First-principles data

We ran DFT (r2SCAN) on CoLaC (#123) and found that its compression modulus is 112 GPa. We ran DFT (r2SCAN) on Mn3BN (#63) and found that its compression modulus is 147 GPa. When LiCoTe (F-43m) is calculated with DFT (r2SCAN), the compression modulus is 47 GPa. We ran DFT (r2SCAN) on Y4InN5 (I4/m) and found that its compression modulus is 168 GPa. We ran r2SCAN+rVV10 on Zr3O5Se (#166) and found that its compression modulus is 96 GPa. We ran DFT (r2SCAN) on ZnCdO2 (#115) and found that its compression modulus is 127 GPa. We ran r2SCAN+rVV10 on Ba2Sr2BiSbTe (P212121) and found that its compression modulus is 31 GPa. We ran r2SCAN+rVV10 on Ti5CuPb6O17 (#99) and found that its compression modulus is 86 GPa.